Relaxed structures from a DFT study of an O vacancy near the interface of SiO2 on the polar faces of 4H-SiC (model 4)

They can include metastable forms and reference structures, such as a clean host or a free molecule. Learned potentials proposed many of the starting structures, and made any amorphous part.

A reaction's end (C92H9O61Si118, net moment 1 μB), relaxed in r2SCAN:
280
Lattice="11.0972 0 0 -0.4268 11.089 0 -0.2095 -0.4619 25.8273" pbc="T T T"
C 10.203 9.206 0.547
C 8.871 4.117 0.626
C 1.634 0.387 0.704
C 9.728 1.116 0.713
C 6.702 1.904 0.693
C 0.748 3.323 0.702
C 7.167 9.946 0.672
C 4.171 10.657 0.734
C 3.759 2.567 0.825
C 5.914 4.704 0.804
C 2.938 5.526 0.774
C -0.052 6.273 0.756
C 8.038 7.021 0.777
C 5.064 7.727 0.821
C 2.175 8.553 0.759
Si 6.308 0.138 1.248
Si 8.91 10.45 1.249
Si 0.341 1.602 1.339
Si 8.442 2.366 1.291
Si 2.468 3.81 1.349
Si 10.581 4.563 1.331
Si 1.672 6.78 1.301
Si 9.761 7.513 1.302
Si 0.795 9.74 1.303
Si 3.34 0.834 1.369
Si 7.62 5.295 1.365
Si 4.637 5.996 1.356
Si 6.764 8.227 1.378
Si 5.436 3.047 1.515
Si 3.835 8.963 1.508
C 6.347 0.12 3.191
C 0.36 1.594 3.23
C 8.467 2.346 3.207
C 10.597 4.553 3.229
C 1.658 6.785 3.217
C 9.76 7.519 3.212
C 0.792 9.72 3.21
C 8.908 10.456 3.176
C 3.351 0.841 3.261
C 5.473 3.054 3.348
C 2.485 3.808 3.251
C 7.621 5.289 3.258
C 4.652 6.011 3.26
C 6.773 8.249 3.262
C 3.807 8.98 3.343
Si 9.747 1.1 3.836
Si -0.057 6.286 3.843
Si 10.18 9.234 3.845
Si 7.2 9.979 3.844
Si 1.639 0.357 3.862
Si 6.777 1.827 3.881
Si 3.755 2.569 3.908
Si 0.778 3.321 3.865
Si 8.9 4.058 3.87
Si 5.923 4.794 3.908
Si 2.929 5.537 3.862
Si 8.059 7.019 3.871
Si 5.083 7.737 3.911
Si 2.073 8.494 3.88
Si 4.226 10.721 3.891
C 9.751 1.101 5.739
C -0.058 6.281 5.74
C 10.183 9.24 5.74
C 7.201 9.982 5.745
C 1.645 0.362 5.753
C 6.78 1.835 5.772
C 3.775 2.575 5.782
C 0.785 3.319 5.752
C 8.905 4.054 5.76
C 5.926 4.797 5.784
C 2.93 5.54 5.751
C 8.056 7.017 5.761
C 5.075 7.751 5.785
C 2.072 8.499 5.763
C 4.223 10.721 5.774
Si 8.056 0.608 6.402
Si 5.071 1.35 6.412
Si 2.066 2.093 6.394
Si 10.182 2.822 6.395
Si 7.206 3.562 6.409
Si 4.211 4.306 6.391
Si 1.22 5.046 6.375
Si 9.335 5.781 6.386
Si 6.349 6.521 6.409
Si 3.358 7.264 6.393
Si 0.364 8.007 6.385
Si 8.478 8.748 6.383
Si 5.501 9.485 6.405
Si 2.508 10.226 6.392
Si 10.607 10.965 6.381
C -0.058 -0.115 8.277
C 8.056 0.612 8.303
C 5.075 1.348 8.308
C 2.074 2.103 8.282
C 10.187 2.823 8.302
C 7.21 3.565 8.308
C 4.219 4.304 8.274
C 1.226 5.047 8.264
C 9.334 5.782 8.281
C 6.341 6.524 8.295
C 3.361 7.265 8.282
C 0.366 8.01 8.282
C 8.476 8.75 8.28
C 5.502 9.488 8.307
C 2.512 10.229 8.286
Si 1.657 0.382 8.896
Si 9.756 1.098 8.941
Si 6.781 1.844 8.944
Si 3.789 2.584 8.901
Si 0.796 3.335 8.919
Si 8.92 4.061 8.937
Si 5.919 4.794 8.916
Si 2.937 5.53 8.888
Si -0.052 6.272 8.892
Si 8.047 7.018 8.897
Si 5.064 7.763 8.925
Si 2.084 8.5 8.901
Si 10.183 9.254 8.898
Si 7.21 9.982 8.939
Si 4.217 10.712 8.942
C 1.666 0.396 10.767
C 6.784 1.849 10.844
C 3.796 2.581 10.774
C 0.799 3.345 10.818
C 8.928 4.069 10.844
C 5.916 4.791 10.801
C 2.945 5.518 10.758
C -0.042 6.274 10.769
C 8.044 7.02 10.768
C 5.064 7.768 10.822
C 2.087 8.496 10.782
C 10.19 9.262 10.779
C 7.213 9.988 10.844
C 9.752 1.097 10.85
C 4.217 10.709 10.851
Si 9.77 7.518 11.337
Si 3.37 0.885 11.439
Si 0.373 1.612 11.418
Si 2.53 3.794 11.426
Si 7.62 5.294 11.423
Si 4.631 6.031 11.41
Si 1.677 6.749 11.375
Si 6.784 8.261 11.439
Si 0.816 9.759 11.368
Si 6.357 0.127 11.489
Si 8.489 2.351 11.497
Si 5.475 3.066 11.452
Si 10.634 4.587 11.5
Si 3.767 8.979 11.489
Si 8.919 10.452 11.523
C 1.719 6.694 13.227
C 9.768 7.518 13.155
C 0.859 9.808 13.212
C 0.359 1.619 13.276
C 2.645 3.676 13.332
C 7.587 5.284 13.307
C 4.617 6.037 13.285
C 6.796 8.259 13.333
C 6.354 0.135 13.392
C 3.407 1.037 13.357
C 8.471 2.366 13.423
C 5.323 3.024 13.371
C 10.664 4.613 13.507
C 3.749 8.981 13.464
C 8.928 10.424 13.556
C 3.786 2.582 13.794
Si 8.117 7.026 13.829
Si 1.675 0.428 13.88
Si 5.836 4.786 13.908
Si 2.958 5.458 13.921
Si 5.107 7.718 13.939
Si 1.917 8.433 13.946
Si 9.788 1.118 14.009
Si 6.737 1.876 14.022
Si 0.872 3.292 13.973
Si 8.881 4.12 14.03
Si 0.016 6.485 13.951
Si 10.361 9.114 13.953
Si 4.192 10.764 13.976
Si 7.142 9.957 14.084
H 3.77 2.592 14.887
C 0.393 8.024 15.168
O 8.454 6.99 15.442
O 1.497 0.455 15.528
O 5.699 4.915 15.54
O 10.055 1.226 15.642
O 0.893 3.03 15.618
O 2.892 5.385 15.564
O 5.412 7.521 15.551
O 4.223 10.678 15.618
O 6.904 1.968 15.655
O 8.64 4.358 15.659
O 6.755 9.917 15.716
Si 0.468 1.55 16.185
H 0.391 8.086 16.25
Si 8.502 5.756 16.499
Si 5.662 6.229 16.512
Si 5.425 10.261 16.629
Si 2.984 5.503 17.182
Si 6.761 1.889 17.261
O 7.092 6.03 17.313
O 9.843 5.766 17.391
O 4.373 6.327 17.494
O 6.143 0.443 17.576
O 1.512 6.101 17.557
O 5.718 3.033 17.729
O 0.559 1.476 17.771
O 4.877 9.222 17.77
O 3.348 4.194 18.075
O 8.108 1.911 18.179
Si 0.033 6.235 18.233
O -0.293 7.796 18.557
Si 4.65 3.523 18.855
Si 0.252 0.912 19.248
O 10.515 10.414 19.18
Si 4.582 9.647 19.321
O 3.917 -0.257 19.454
O 3.865 2.289 19.515
O 0.08 5.273 19.557
Si -0.004 8.973 19.632
H 6.519 7.169 19.652
O 10.137 1.817 19.848
Si 8.511 1.957 19.765
O 1.593 9.042 19.805
O 5.958 10.058 20.004
O 1.616 1.008 20.113
Si 3.234 0.996 20.197
O 4.044 8.399 20.217
O 7.836 3.361 20.279
O 2.284 6.499 20.253
Si 6.32 3.867 20.708
Si 2.545 8.052 20.657
O 7.991 0.765 20.752
Si 1.117 5.477 20.765
O 8.239 9.256 20.932
O 10.565 8.468 21.079
Si 7.074 10.353 21.092
O 1.849 4.174 21.4
O 5.79 2.623 21.614
O 6.464 5.172 21.691
O 8.563 6.722 21.692
O 3.646 1.076 21.774
Si 9.14 8.232 21.785
O 0.418 6.184 22.044
O 2.158 8.224 22.237
Si 4.566 2.156 22.538
O 6.551 10.07 22.605
Si 7.42 6.071 22.651
Si 2.446 4.375 22.916
O 3.774 3.496 22.993
Si 1.403 7.029 23.053
O 2.626 5.954 23.325
O 6.595 7.357 23.303
O 9.178 8.531 23.393
Si 6.233 8.922 23.712
O 8.134 5.115 23.8
O 5.197 1.516 23.894
O 4.628 9.03 23.938
O 2.951 -0.352 24.139
O 0.977 1.433 24.103
O 7.65 2.494 24.053
O 10.1 3.264 24.077
O 1.441 3.938 24.075
O -0.043 10.06 24.068
O 0.327 7.466 24.184
Si 8.617 3.717 24.546
Si 10.359 8.673 24.507
Si 1.454 0.002 24.674
Si 0.45 2.848 24.681
Si 6.266 2.25 24.866
Si 3.456 9.621 24.868
O 7.034 9.404 25.043
O 5.745 3.817 25.214
O 2.45 8.319 25.197
H 9.526 0.666 25.44
H 2.765 5.076 25.511
H -0.262 5.794 25.488
H 7.788 6.558 25.511
H 3.617 2.119 25.559
H 4.797 7.273 25.555

A reaction's end (C92H9O61Si118, net moment 1 μB), relaxed in r2SCAN:
280
Lattice="11.0972 0 0 -0.4268 11.089 0 -0.2095 -0.4619 25.8273" pbc="T T T"
C 6.734 1.953 0.62
C 10.231 9.225 0.561
C 1.659 0.406 0.715
C 9.758 1.142 0.715
C 0.79 3.345 0.73
C 8.926 4.151 0.659
C 7.188 9.989 0.677
C 4.194 10.69 0.736
C 3.789 2.593 0.816
C 5.947 4.746 0.798
C 2.963 5.558 0.784
C -0.024 6.299 0.776
C 8.06 7.06 0.806
C 5.083 7.761 0.824
C 2.193 8.588 0.768
Si 6.331 0.185 1.233
Si 8.47 2.396 1.278
Si 1.698 6.812 1.311
Si 9.784 7.538 1.324
Si 0.817 9.766 1.323
Si 8.934 10.478 1.253
Si 3.362 0.862 1.373
Si 0.369 1.624 1.351
Si 2.503 3.837 1.36
Si 10.625 4.588 1.361
Si 7.65 5.329 1.377
Si 4.662 6.03 1.362
Si 6.781 8.265 1.386
Si 5.469 3.077 1.483
Si 3.855 8.996 1.512
C 6.359 0.155 3.182
C 0.373 1.616 3.239
C 8.479 2.369 3.2
C 10.618 4.577 3.249
C 1.673 6.812 3.226
C 9.775 7.543 3.228
C 0.802 9.745 3.224
C 8.921 10.48 3.18
C 3.362 0.867 3.264
C 5.491 3.08 3.327
C 2.505 3.832 3.259
C 7.637 5.314 3.265
C 4.667 6.038 3.264
C 6.783 8.279 3.269
C 3.818 9.007 3.347
Si 9.757 1.123 3.838
Si 7.209 10.009 3.844
Si 1.65 0.382 3.871
Si 6.789 1.855 3.878
Si 3.774 2.593 3.905
Si 0.796 3.342 3.875
Si 8.914 4.08 3.873
Si 5.935 4.816 3.906
Si 2.943 5.562 3.868
Si -0.042 6.311 3.857
Si 8.069 7.046 3.878
Si 5.093 7.764 3.916
Si 2.084 8.519 3.888
Si 10.19 9.259 3.856
Si 4.238 10.749 3.89
C 9.752 1.121 5.742
C -0.057 6.302 5.749
C 10.183 9.261 5.749
C 7.201 10.004 5.747
C 1.647 0.383 5.759
C 6.782 1.855 5.771
C 3.78 2.594 5.781
C 0.789 3.337 5.759
C 8.907 4.072 5.763
C 5.928 4.815 5.783
C 2.932 5.56 5.755
C 8.056 7.038 5.766
C 5.076 7.772 5.789
C 2.074 8.521 5.769
C 4.226 10.742 5.774
Si 11.033 -0.104 6.387
Si 8.055 0.626 6.406
Si 5.073 1.368 6.414
Si 2.069 2.111 6.397
Si 10.182 2.84 6.399
Si 7.206 3.579 6.411
Si 4.212 4.324 6.391
Si 1.22 5.064 6.38
Si 9.332 5.799 6.39
Si 6.347 6.54 6.412
Si 3.358 7.283 6.396
Si 0.363 8.027 6.391
Si 8.475 8.768 6.389
Si 5.501 9.505 6.408
Si 2.51 10.248 6.395
C -0.068 -0.101 8.284
C 8.046 0.623 8.309
C 5.067 1.361 8.31
C 2.065 2.118 8.284
C 10.174 2.835 8.306
C 7.199 3.576 8.31
C 4.208 4.316 8.271
C 1.212 5.061 8.265
C 9.317 5.795 8.283
C 6.328 6.537 8.298
C 3.351 7.28 8.283
C 0.355 8.026 8.286
C 8.464 8.763 8.287
C 5.492 9.503 8.311
C 2.505 10.248 8.286
Si 1.646 0.396 8.9
Si 9.743 1.11 8.948
Si 6.771 1.854 8.949
Si 3.778 2.596 8.9
Si 0.782 3.348 8.921
Si 8.906 4.072 8.943
Si 5.907 4.805 8.915
Si 2.924 5.542 8.883
Si -0.071 6.286 8.89
Si 8.031 7.031 8.903
Si 5.052 7.778 8.927
Si 2.074 8.519 8.897
Si 10.169 9.266 8.906
Si 4.207 10.726 8.947
Si 7.198 9.993 8.95
C 2.919 5.527 10.748
C 1.644 0.405 10.771
C 6.764 1.853 10.848
C 3.774 2.587 10.771
C 0.772 3.352 10.819
C 5.893 4.795 10.798
C -0.077 6.283 10.761
C 8.016 7.027 10.775
C 5.041 7.779 10.823
C 2.067 8.515 10.773
C 10.166 9.268 10.788
C 9.729 1.103 10.858
C 8.902 4.073 10.852
C 7.191 9.991 10.861
C 4.199 10.717 10.857
Si 1.641 6.769 11.341
Si 9.738 7.524 11.347
Si 3.349 0.892 11.441
Si 0.348 1.618 11.424
Si 5.453 3.066 11.449
Si 2.503 3.797 11.415
Si 7.591 5.3 11.427
Si 4.608 6.04 11.393
Si 0.792 9.768 11.37
Si 6.335 0.133 11.503
Si 8.464 2.352 11.508
Si 10.607 4.595 11.502
Si 6.754 8.262 11.459
Si 3.744 8.988 11.495
Si 8.896 10.457 11.536
C 1.664 6.72 13.17
C 9.722 7.517 13.169
C 0.826 9.812 13.214
C 0.328 1.62 13.283
C 2.608 3.68 13.319
C 7.542 5.281 13.311
C 4.58 6.04 13.259
C 6.327 0.134 13.41
C 3.38 1.041 13.358
C 8.439 2.358 13.44
C 5.291 3.014 13.363
C 6.751 8.248 13.366
C 10.627 4.615 13.515
C 3.716 8.986 13.481
C 8.897 10.422 13.575
C 3.756 2.588 13.789
Si 2.897 5.49 13.827
Si 1.65 0.43 13.877
Si 5.779 4.773 13.889
Si -0.016 6.487 13.942
Si 8.075 7.015 13.857
Si 1.881 8.433 13.938
Si 9.763 1.114 14.032
Si 0.837 3.293 13.978
Si 8.835 4.113 14.03
Si 5.055 7.704 13.967
Si 10.331 9.111 13.964
Si 4.164 10.771 13.996
Si 6.704 1.874 14.053
Si 7.107 9.948 14.101
H 3.738 2.606 14.882
C 0.37 8.012 15.166
O 2.707 5.571 15.44
O 1.493 0.454 15.525
O 5.563 4.843 15.513
O 8.401 6.947 15.474
O 0.852 3.026 15.623
O 8.534 4.316 15.649
O 5.276 7.445 15.589
O 4.21 10.719 15.643
O 10.048 1.21 15.667
O 6.855 1.949 15.697
O 6.71 9.882 15.731
Si 0.468 1.538 16.201
H 0.381 8.045 16.249
Si 8.368 5.695 16.512
Si 5.497 6.123 16.523
Si 5.398 10.257 16.654
Si 2.753 5.396 17.029
Si 6.675 1.9 17.312
O 6.942 5.964 17.297
O 2.954 3.862 17.5
O 9.662 5.622 17.465
O 1.327 5.992 17.531
O 4.185 6.082 17.497
O 6.183 0.4 17.638
O 5.532 2.978 17.705
O 0.593 1.418 17.79
O 4.809 9.194 17.751
O 7.972 2.088 18.294
Si -0.121 6.061 18.273
Si 4.148 3.327 18.496
O 10.638 7.597 18.66
O -0.54 10.225 19.001
O 3.538 1.96 19.067
Si 0.269 0.71 19.203
Si 4.605 9.454 19.35
H 6.424 4.684 19.598
O 0.002 5.065 19.567
Si 0.006 8.826 19.591
O 1.616 8.796 19.627
O 3.575 10.638 19.729
O 10.12 1.526 19.827
Si 8.542 1.886 19.821
O 6.048 9.715 19.972
O 4.053 8.132 20.119
O 1.571 0.709 20.172
Si 3.188 0.862 20.167
O 2.234 6.276 20.231
O 8.269 3.283 20.614
Si 2.54 7.841 20.553
O 7.804 0.716 20.677
Si 6.811 3.991 20.822
Si 1.027 5.318 20.777
O 8.383 9.373 20.961
O -0.442 8.505 21.121
Si 7.064 10.275 21.057
O 5.789 2.769 21.174
O 1.722 4.037 21.487
O 3.671 1.319 21.651
O 8.579 6.82 21.725
Si 9.217 8.307 21.816
O 6.718 5.046 22.05
O 0.332 6.124 21.998
O 2.144 8.11 22.123
Si 4.707 2.37 22.3
O 6.536 10.023 22.569
O 3.989 3.746 22.755
Si 7.579 6.157 22.826
Si 2.514 4.332 22.895
Si 1.334 6.977 22.979
O 2.516 5.902 23.333
O 6.645 7.379 23.423
O 9.204 8.582 23.427
O 5.376 1.739 23.649
Si 6.24 8.948 23.744
O 7.775 2.673 24.038
O 8.393 5.315 23.983
O 4.632 9.047 23.953
O 2.993 -0.272 24.145
O 0.815 1.362 24.132
O 10.271 3.46 24.11
O 0.069 9.987 24.063
O 1.795 3.66 24.151
O 0.318 7.423 24.155
Si 10.401 8.66 24.529
Si 8.771 3.837 24.607
Si 1.471 0.001 24.684
Si 0.545 2.842 24.715
Si 6.349 2.377 24.783
Si 3.464 9.664 24.874
O 7.038 9.499 25.046
O 5.779 3.905 25.196
O 2.431 8.384 25.199
H 9.567 0.687 25.442
H 3.634 2.144 25.548
H 2.784 5.105 25.521
H -0.244 5.818 25.51
H 7.814 6.605 25.545
H 4.813 7.303 25.559

A reaction's end (C92H9O61Si118, net moment 1 μB), relaxed in r2SCAN under constraints:
280
Lattice="11.0972 0 0 -0.4268 11.089 0 -0.2095 -0.4619 25.8273" pbc="T T T"
C 10.203 9.207 0.55
C 8.873 4.115 0.628
C 1.637 0.385 0.704
C 9.729 1.115 0.713
C 6.704 1.903 0.692
C 0.751 3.322 0.702
C 7.168 9.945 0.67
C 4.173 10.655 0.733
C 3.761 2.566 0.825
C 5.915 4.703 0.805
C 2.939 5.524 0.774
C -0.051 6.272 0.756
C 8.039 7.02 0.777
C 5.064 7.725 0.822
C 2.176 8.551 0.76
Si 6.309 0.137 1.247
Si 0.343 1.6 1.339
Si 8.443 2.365 1.292
Si 2.47 3.808 1.35
Si 10.583 4.562 1.331
Si 1.673 6.779 1.302
Si 9.762 7.512 1.302
Si 0.797 9.739 1.304
Si 8.91 10.45 1.25
Si 3.342 0.832 1.369
Si 7.621 5.295 1.366
Si 4.638 5.995 1.357
Si 6.765 8.226 1.378
Si 5.437 3.046 1.515
Si 3.836 8.962 1.509
C 6.348 0.119 3.19
C 0.36 1.593 3.23
C 8.468 2.345 3.208
C 10.598 4.552 3.229
C 1.659 6.784 3.217
C 9.761 7.518 3.212
C 0.792 9.719 3.21
C 8.908 10.456 3.177
C 3.352 0.84 3.261
C 5.474 3.054 3.348
C 2.486 3.807 3.251
C 7.622 5.288 3.258
C 4.653 6.01 3.26
C 6.774 8.248 3.263
C 3.807 8.979 3.344
Si 9.747 1.099 3.836
Si -0.056 6.286 3.844
Si 10.181 9.234 3.845
Si 7.2 9.979 3.844
Si 1.64 0.357 3.862
Si 6.778 1.826 3.881
Si 3.756 2.568 3.908
Si 0.779 3.32 3.865
Si 8.901 4.057 3.87
Si 5.923 4.793 3.908
Si 2.929 5.536 3.862
Si 8.06 7.018 3.871
Si 5.083 7.736 3.911
Si 2.073 8.493 3.88
Si 4.227 10.72 3.891
C 9.751 1.1 5.739
C -0.058 6.281 5.74
C 10.183 9.24 5.74
C 7.201 9.981 5.745
C 1.645 0.362 5.753
C 6.78 1.834 5.772
C 3.775 2.575 5.782
C 0.786 3.318 5.753
C 8.905 4.053 5.761
C 5.926 4.797 5.784
C 2.93 5.54 5.751
C 8.056 7.016 5.761
C 5.075 7.751 5.785
C 2.072 8.499 5.763
C 4.223 10.721 5.774
Si 8.056 0.607 6.402
Si 5.071 1.349 6.412
Si 2.066 2.092 6.394
Si 10.182 2.822 6.395
Si 7.206 3.561 6.409
Si 4.211 4.306 6.391
Si 1.22 5.045 6.375
Si 9.335 5.781 6.386
Si 6.349 6.521 6.409
Si 3.358 7.263 6.393
Si 0.364 8.006 6.385
Si 8.477 8.747 6.383
Si 5.501 9.485 6.405
Si 2.508 10.226 6.392
Si 10.607 10.964 6.381
C -0.058 -0.115 8.277
C 8.056 0.612 8.303
C 5.075 1.348 8.308
C 2.074 2.103 8.282
C 10.186 2.822 8.302
C 7.209 3.565 8.308
C 4.218 4.303 8.273
C 1.225 5.047 8.264
C 9.333 5.782 8.281
C 6.34 6.524 8.295
C 3.361 7.265 8.282
C 0.366 8.01 8.282
C 8.476 8.749 8.28
C 5.501 9.488 8.307
C 2.512 10.229 8.285
Si 1.656 0.381 8.896
Si 9.755 1.098 8.941
Si 6.781 1.844 8.944
Si 3.788 2.584 8.901
Si 0.795 3.335 8.919
Si 8.919 4.061 8.937
Si 5.919 4.794 8.916
Si 2.936 5.53 8.888
Si -0.053 6.272 8.893
Si 8.046 7.018 8.897
Si 5.063 7.763 8.925
Si 2.083 8.499 8.9
Si 10.182 9.254 8.898
Si 7.21 9.982 8.939
Si 4.216 10.712 8.941
C 1.664 0.396 10.767
C 6.783 1.849 10.843
C 3.795 2.581 10.774
C 0.797 3.345 10.818
C 8.926 4.069 10.844
C 5.915 4.791 10.801
C 2.944 5.518 10.757
C -0.044 6.274 10.769
C 8.043 7.019 10.768
C 5.062 7.768 10.822
C 2.085 8.496 10.782
C 10.189 9.261 10.779
C 7.212 9.987 10.844
C 4.216 10.709 10.85
C 9.751 1.097 10.85
Si 9.768 7.518 11.338
Si 3.369 0.885 11.438
Si 0.371 1.612 11.418
Si 2.529 3.794 11.425
Si 7.618 5.293 11.423
Si 4.63 6.031 11.409
Si 1.676 6.749 11.375
Si 6.782 8.26 11.438
Si 0.815 9.759 11.368
Si 6.356 0.127 11.488
Si 8.487 2.351 11.497
Si 5.474 3.066 11.452
Si 10.632 4.587 11.501
Si 3.766 8.979 11.488
Si 8.918 10.452 11.523
C 1.717 6.694 13.227
C 9.766 7.518 13.155
C 0.857 9.808 13.212
C 0.358 1.619 13.276
C 2.643 3.676 13.33
C 7.585 5.285 13.307
C 4.615 6.037 13.284
C 6.793 8.259 13.332
C 6.353 0.135 13.39
C 3.405 1.037 13.355
C 8.47 2.367 13.423
C 5.321 3.025 13.371
C 10.662 4.613 13.508
C 3.747 8.982 13.463
C 8.926 10.424 13.556
C 3.784 2.582 13.793
Si 8.113 7.027 13.829
Si 1.674 0.428 13.879
Si 5.833 4.786 13.91
Si 2.956 5.458 13.92
Si 5.105 7.719 13.938
Si 1.915 8.433 13.945
Si 9.786 1.118 14.009
Si 6.735 1.875 14.02
Si 0.87 3.292 13.972
Si 8.878 4.121 14.033
Si 0.014 6.485 13.952
Si 10.359 9.114 13.953
Si 4.19 10.764 13.974
Si 7.14 9.957 14.082
H 3.767 2.591 14.886
C 0.391 8.024 15.169
O 8.445 6.993 15.443
O 1.496 0.455 15.527
O 5.697 4.918 15.542
O 10.054 1.226 15.641
O 0.892 3.03 15.617
O 2.889 5.383 15.563
O 5.406 7.522 15.55
O 4.221 10.682 15.615
O 6.903 1.962 15.653
O 8.633 4.362 15.662
O 6.752 9.916 15.714
Si 0.468 1.551 16.183
H 0.39 8.085 16.25
Si 8.492 5.761 16.502
Si 5.655 6.233 16.514
Si 5.422 10.26 16.625
Si 2.979 5.497 17.181
Si 6.764 1.882 17.259
O 7.083 6.039 17.32
O 9.831 5.774 17.394
O 4.363 6.33 17.493
O 6.143 0.437 17.577
O 1.5 6.08 17.554
O 5.725 3.027 17.73
O 0.56 1.48 17.77
O 4.868 9.22 17.761
O 3.355 4.188 18.069
O 8.116 1.899 18.169
Si 0.026 6.228 18.238
O -0.283 7.793 18.565
Si 4.655 3.519 18.853
Si 0.255 0.909 19.244
O 10.512 10.414 19.171
Si 4.581 9.64 19.314
O 3.932 -0.252 19.461
O 3.868 2.292 19.519
O 0.058 5.262 19.561
Si -0.001 8.978 19.632
O 10.139 1.808 19.85
Si 8.514 1.943 19.757
O 1.594 9.07 19.809
O 5.967 10.022 19.993
O 1.62 1.005 20.108
Si 3.237 0.997 20.199
O 2.232 6.521 20.224
O 4.034 8.391 20.201
O 7.841 3.346 20.269
O 7.984 0.752 20.739
Si 6.332 3.859 20.703
Si 2.534 8.06 20.651
Si 1.096 5.482 20.765
O 8.246 9.25 20.926
O 10.576 8.479 21.084
Si 7.075 10.338 21.084
O 1.852 4.191 21.398
H 4.374 6.072 21.498
O 5.79 2.626 21.617
O 6.515 5.16 21.684
O 8.585 6.725 21.695
O 3.643 1.081 21.777
Si 9.151 8.237 21.787
O 0.409 6.185 22.052
O 2.157 8.22 22.234
Si 4.564 2.162 22.54
O 6.551 10.059 22.597
Si 7.447 6.069 22.655
Si 2.445 4.383 22.916
O 3.773 3.502 22.996
Si 1.395 7.033 23.057
O 2.61 5.958 23.35
O 6.606 7.349 23.301
O 9.176 8.542 23.394
Si 6.238 8.914 23.71
O 8.153 5.117 23.809
O 5.196 1.52 23.894
O 4.632 9.021 23.938
O 2.955 -0.359 24.137
O 0.989 1.432 24.103
O 7.65 2.497 24.052
O 10.102 3.25 24.079
O 1.438 3.935 24.069
O -0.043 10.064 24.07
O 0.321 7.473 24.187
Si 10.356 8.68 24.511
Si 8.623 3.712 24.55
Si 1.46 0 24.674
Si 0.454 2.843 24.681
Si 6.266 2.252 24.866
Si 3.46 9.616 24.867
O 7.036 9.401 25.042
O 5.746 3.819 25.215
O 2.45 8.316 25.197
H 9.527 0.665 25.44
H 2.765 5.075 25.511
H -0.261 5.793 25.488
H 7.789 6.557 25.512
H 3.618 2.118 25.559
H 4.798 7.271 25.556
